We ran r2SCAN+rVV10 on the reaction P(SiH3)3(g) + Cl* → P(SiH3)2* + SiH3Cl(g) (exchange with a surface group; the two bonds swap partners) at a surface Si atom on Cl/Si(111) (1.15 nm² supercell) and found that its change in the cell's outward dipole (at the transition state, from the surface before the step) is 0.07 e Å, its Hirshfeld charge of the reacting Cl atom (at the transition state) is -0.20 e, its Hirshfeld charge of the reacting P atom (at the transition state) is -0.01 e and its change in the cell's outward dipole (after the step, with any gaseous product gone, from the surface before the step) is 0.16 e Å.